Q: What does RPBE give for GB diffusion of Bi in the Σ5 (310)[001] symmetric tilt GB of fcc Cu (remark: the same calculation in r2SCAN missed its lab check; may depend on the cell's width)?
A: The activation energy including any defect formation (along [001]) is 1.39 eV, the activation energy including any defect formation (along [1-30]) is 1.56 eV, the activation energy in the easiest direction minus the bulk's is 0.13 eV and the activation energy in the easiest direction minus the bulk's, plus the segregation energy is -1.32 eV.